1T-HfS2 (No. 164), As in an interstitial position, in the growth that favours it most, with chemical potentials relative to the elements of 0 eV for As | r2SCAN+rVV10 with HSE06 band edges (remark: a lower state may be missing; the guest may have taken a host atom's site; not converged with the cell's size; not checked against measurements) | charge-state +3 formation energy (E_F at the VB maximum): -1.41 eV | E_form (E_F at midgap): 1.37 eV
4H-SiC, K-for-C substitution, on the 2b site with 4 Si neighbours at a mean 1.88 Å, with the pure elements as reservoirs | hybrid DFT (HSE06) (remark: a lower state may be missing; an unsure finite-size correction; not checked against measurements) | charge-state +5 formation energy (E_F at the VB maximum): 6.31 eV
wurtzite ZnO (P63mc), Sc on Zn's site, in the growth that favours it most, with chemical potentials relative to the elements of -4.73 eV for Sc and 0 eV for Zn | r2SCAN with HSE06 band edges (remark: not checked against measurements) | charge-state +1 formation energy (E_F at the VB maximum): -1.89 eV | E_form (E_F at midgap): -0.62 eV
InAl7N8 (No. 8), La-for-Al substitution, an ordered alloy, on the 2a site with 4 N neighbours at a mean 1.91 Å, with chemical potentials relative to the elements of -2.89 eV for La and -3.06 eV for Al | r2SCAN with HSE06 band edges (remark: not converged with the cell's size; not checked against measurements) | charge-state +1 formation energy (E_F at the VB maximum): 1.62 eV | charge-state 0 formation energy (E_F at the VB maximum): 2.28 eV | charge-state -1 formation energy (E_F at the VB maximum): 7.50 eV | E_form (E_F at midgap): 2.28 eV
InAl3P4 (No. 215), Ag-for-Al substitution, an ordered alloy, in the growth that favours it most, with chemical potentials relative to the elements of 0 eV for Ag and -1.42 eV for Al | r2SCAN with HSE06 band edges + a polaron self-interaction correction (remark: not checked against measurements) | charge-state -1 formation energy (E_F at the VB maximum): 2.90 eV | E_form (E_F at midgap): 1.70 eV
hexagonal BN, Se-for-N substitution, in the growth that favours it most, with chemical potentials relative to the elements of -0.03 eV for Se and -2.37 eV for N | r2SCAN+rVV10 with HSE06 band edges (remark: not converged with the cell's size; not checked against measurements) | charge-state +1 formation energy (E_F at the VB maximum): 1.27 eV | charge-state 0 formation energy (E_F at the VB maximum): 5.04 eV | charge-state -1 formation energy (E_F at the VB maximum): 9.33 eV | E_form (E_F at midgap): 4.02 eV
Y3Al5O12 garnet, Mo-for-Al substitution, on the 16a site with 6 O neighbours at a mean 1.92 Å, in the growth that favours it most, with chemical potentials relative to the elements of -0.06 eV for Mo and -3.56 eV for Al | r2SCAN with HSE06 band edges (remark: an unsure finite-size correction; not checked against measurements) | charge-state +3 formation energy (E_F at the VB maximum): -7.05 eV
HfSiO4 (No. 141), B-for-O substitution, in the growth that favours it most, with chemical potentials relative to the elements of -0.15 eV for B and -4.37 eV for O | r2SCAN with HSE06 band edges (remark: an unsure finite-size correction; not checked against measurements) | charge-state +5 formation energy (E_F at the VB maximum): -11.46 eV | charge-state +4 formation energy (E_F at the VB maximum): -8.07 eV
ZrO2 (No. 29), Ag-for-Zr substitution, with the pure elements as reservoirs | hybrid DFT (HSE06) (remark: a hybrid suits this metal reservoir poorly; not checked against measurements) | charge-state -3 formation energy (E_F at the VB maximum): 19.13 eV
GaAl7N8 (No. 8), Ta in an interstitial position, an ordered alloy, in the growth that favours it most, with chemical potentials relative to the elements of -1.4 eV for Ta | r2SCAN with HSE06 band edges (remark: a lower state may be missing; an unsure finite-size correction; the guest may have taken a host atom's site; not checked against measurements) | charge-state +4 formation energy (E_F at the VB maximum): 1.10 eV
molybdenite (MoS2) (No. 194), Ag in an interstitial position, in the growth that favours it most, with chemical potentials relative to the elements of 0 eV for Ag | r2SCAN+rVV10 with HSE06 band edges + a hydrogenic model with r2SCAN's band mass (remark: a lower state may be missing; not checked against measurements) | charge-state 0 formation energy (E_F at the VB maximum): 2.43 eV
MgO (No. 225), Co-for-Mg substitution, in the growth that favours it most, with chemical potentials relative to the elements of 0 eV for Co and -3.52 eV for Mg | r2SCAN with HSE06 band edges (remark: not checked against measurements) | charge-state +2 formation energy (E_F at the VB maximum): -2.95 eV | charge-state +1 formation energy (E_F at the VB maximum): -2.25 eV | charge-state 0 formation energy (E_F at the VB maximum): 0.22 eV | charge-state -1 formation energy (E_F at the VB maximum): 5.06 eV | E_form (E_F at midgap): 0.22 eV
α-Ge, Br substitutional, in the growth that favours it most, with chemical potentials relative to the elements of -1.08 eV for Br and 0 eV for Ge | r2SCAN with HSE06 band edges (remark: an unsure finite-size correction; the defect may not keep this charge in a larger cell; not checked against measurements) | charge-state +3 formation energy (E_F at the VB maximum): 3.96 eV
zinc-blende GaAs (F-43m), Ru on Ga's site, in the growth that favours it most, with chemical potentials relative to the elements of -0.43 eV for Ru and -0.45 eV for Ga | r2SCAN with HSE06 band edges (remark: the defect may not keep this charge in a larger cell; not checked against measurements) | charge-state -2 formation energy (E_F at the VB maximum): 5.19 eV
cubic BP, Fe in an interstitial position, in the growth that favours it most, with chemical potentials relative to the elements of -0.23 eV for Fe | r2SCAN with HSE06 band edges (remark: a lower state may be missing; not checked against measurements) | charge-state +2 formation energy (E_F at the VB maximum): 3.40 eV | charge-state +1 formation energy (E_F at the VB maximum): 3.09 eV | charge-state 0 formation energy (E_F at the VB maximum): 3.56 eV | charge-state -1 formation energy (E_F at the VB maximum): 5.65 eV | charge-state -2 formation energy (E_F at the VB maximum): 8.29 eV | E_form (E_F at midgap): 3.56 eV
rutile SnO2 (No. 136), Ag in an interstitial position, in the growth that favours it most, with chemical potentials relative to the elements of 0 eV for Ag | r2SCAN with HSE06 band edges (remark: a lower state may be missing; not checked against measurements) | charge-state +2 formation energy (E_F at the VB maximum): 0.37 eV | charge-state +1 formation energy (E_F at the VB maximum): 1.80 eV | E_form (E_F at midgap): 3.22 eV